DFT results

[MACE-MPA-0 (machine-learned potential)] orthorhombic MoTi3Si4 in Cmc2_1: formation energy = -0.65 eV atom⁻¹
[PBEsol] rhombohedral AgAu2PdCa4 in R-3m, neutral V_Pd, 32-atom simulation cell, with respect to the elemental phases: formation energy E_f = 1.14 eV
[vdW-DF] orthorhombic PtIr2 in Cmcm, (001) surface plane, t_film = 9.6 Å (remark: doubtful: it includes the strain energy of another functional's geometry): E_surf = 2.45 J/m^2
[PET-OMat-S (machine-learned potential)] tetragonal NiMg5 in P4/mmm: formation energy = -0.05 eV atom⁻¹
[PBEsol] monoclinic InPt4 in C2/c, Cd_In, on 1 of 6 sublattice sites (remark: doubtful: it relaxed to a cell whose proportions differ from the given one's by over 8%): substitutional energy = 0.64 eV
[PBEsol] SnZr4Se10, neutral V_Se (site 1 of 5) in a sheet, 30-atom simulation cell, with respect to the elemental phases: formation energy E_f = 2.38 eV
[PBEsol+DMFT] orthorhombic CuBa2F6 in Cmce: maximum PM-phase persistent d-shell moment = 0.951 μB, largest instantaneous d-electron local moment = 0.979 μB
[HSE06] rhombohedral NbZnF6 in R-3, (11-20) surface plane, t_film = 10.5 Å: calculated E_gap = 0.29 eV
[r2SCAN] CaGe2O5 in Pbam, C substituting for O (site 3 of 4), 1 in 20 (remark: doubtful): calculated widest band gap in the vicinity of the Fermi level = 1.993 eV
[HSE06] trigonal Zn2Rh3Zr in P-3m1, (10-10) surface plane, t_film = 11.3 Å (remark: doubtful: it includes the strain energy of another functional's geometry): E_surf = 2.15 J/m^2
[PBEsol] monoclinic Sn2Au9Ca3 in C2/m, (010) surface plane, t_film = 10.4 Å: work function = 4.62 eV
[BEEF-vdW] HfCoSi in Pnma, Al substituting for Co, 1 in 8: density of states within about 0.4 eV of the Fermi energy = 0.663 states/eV per atom
[PBEsol] tetragonal Rb2TeCl2Br4 in I4/m, Sb_Te, on 1 of 4 sublattice sites: net spin magnetic moment per cell = 0.941 μB, maximum site-projected spin moment = 0.163 μB
[HSE06+D3(BJ)] NbSiSe in P4/nmm, sheet, 2 layers (remark: doubtful): work function = 4.58 eV
[r2SCAN] trigonal Ni2CoV2Si4 in P3m1: atomic volume = 13.3 A^3/atom
[r2SCAN] rhombohedral Cu3Pt3Ti2 in R32, (10-10) surface plane, t_film = 8.1 Å: work function = 4.49 eV